First-principles data

When reacted SF4 (split into S (on Al and Ni), 2 × F (on Al and Ni) and 2 × F (on Al)) on bare (110) face of NiAl (coverage 1.08 per nm²) is calculated with r²SCAN on r²SCAN+rVV10 geometries (remark: other products may be lower), the surface work function in the presence of the adsorbate is 5.41 eV.
When intact adsorbed ZnEt2 on bare Mo(110) (coverage 0.89 per nm²) is calculated with r²SCAN on r²SCAN+rVV10 geometries (remark: at best metastable, as a reacted form is lower), the surface work function in the presence of the adsorbate is 4.13 eV.
We ran r²SCAN on r²SCAN+rVV10 geometries on intact adsorbed HNMe2 on Ir(111) (clean surface) (coverage 0.98 per nm²) and found that its surface work function in the presence of the adsorbate is 4.31 eV.
When reacted HCOOH (split into OH (on Si) and CHO (on Co and Si)) on clean Si-Co-Si trilayer-terminated CoSi2(111) (coverage 0.91 per nm²) is calculated with r²SCAN on r²SCAN+rVV10 geometries (remark: other products may be lower), the surface work function in the presence of the adsorbate is 4.99 eV.